PET-OMat-S (machine-learned potential) run on Al₈Cu₃Pt (#21), neutral Al vacancy defect (VAl) (next to 11 Al, 2 Cu and 2 Pt), 36 atoms per supercell, pure elements as reference finished: energy of formation = 1.0 eV
r2SCAN run on 4H-BaRuO3 (P63/mmc), neutral Ru vacancy, 40-atom cell, from the pure elements (remark: doubtful: it includes the strain energy of another functional's geometry) finished: energy of formation = 2.5 eV
MACE-MPA-0 (machine-learned potential) run on ordered Ga₀.₅Al₀.₅P₀.₇₅As₀.₂₅ (#25), neutral Al-on-P antisite defect (AlP) (site 1 of 2), 32 atoms per supercell, pure elements as reference finished: energy of formation = 2.5 eV
PBE run on Ni₃V₁₃ (#123), neutral Ni vacancy defect (Va(Ni)) (site 2 of 3), 32-atom host supercell, Ni-rich regime (remark: doubtful: it includes the strain energy of another functional's geometry) finished: energy of formation = 2.0 eV
MACE-MPA-0 (machine-learned potential) run on ordered MgSn₀.₅Ge₀.₅O₃ (#146), neutral Sn vacancy defect (VSn), 40 atoms per supercell, pure elements as reference finished: energy of formation = 10.2 eV
r2SCAN run on ordered W₀.₅Mo₀.₅Al₅ (#149), neutral Al vacancy defect (VAl) (site 3 of 5), 36 atoms per supercell, pure elements as reference finished: energy of formation = 2.1 eV
PET-OMat-S+D3(BJ) (machine-learned potential) run on ordered In₀.₄Al₀.₆Sb (#8), neutral In vacancy defect (VIn) (site 1 of 2), 30 atoms per supercell, pure elements as reference finished: energy of formation = 1.9 eV
PBEsol run on B₄C₄LaY (#83), neutral Y vacancy defect (VY), 40 atoms per supercell, pure elements as reference finished: energy of formation = 4.0 eV